First-principles data

PBEsol gives Ba<sub>3</sub>B<sub>2</sub>As<sub>4</sub> (space group #19) (+2% isotropic strain within the (010) plane) (remark: doubtful) a mean electron mass of 1.11 electron masses.
PBE gives MgBe<sub>3</sub>O<sub>4</sub> (space group #6) a mean electron mass of 0.50 electron masses.
r2SCAN+rVV10 predicts that SrPbTi2O6 (space group P4/mmm) (+2% biaxial strain in the (001) plane) has a mean electron mass of 0.69 electron masses.
LDA predicts that ZrSi<sub>5</sub>N<sub>8</sub> (space group #82) has a mean electron mass of 1.06 electron masses.
PBEsol gives KRbTe<sub>3</sub> (space group #36) a mean electron mass of 0.42 electron masses.
PBEsol gives PtK<sub>2</sub>C<sub>2</sub> (space group #164) (-1% isotropic strain within the (0001) plane) (remark: doubtful: the differences between the cells may be largely numerical noise or rounding) a mean electron mass of 0.24 electron masses.
optB88-vdW gives SnZrHf<sub>2</sub>S<sub>8</sub> (space group #121) a mean electron mass of 0.60 electron masses.
PBEsol predicts that AlIn<sub>2</sub>Sc<sub>2</sub>N<sub>5</sub> (space group #160) (uniaxially strained by -0.75% along [0001]) has a mean electron mass of 0.41 electron masses.
PBE+SOC gives anduoite (ruthenium diarsenide) (uniaxially strained by +1.5% along [010]) a mean electron mass of 0.85 electron masses.
PBEsol gives ZnCdSSe (space group #156) a mean electron mass of 0.10 electron masses.
PBEsol gives MgCdAl4O8 (space group F-43m) a mean electron mass of 0.34 electron masses.
optB88-vdW predicts that Cs2Pb2Cl3Br3 (space group P-4m2) (+1% biaxial strain in the (001) plane) has a mean electron mass of 0.23 electron masses.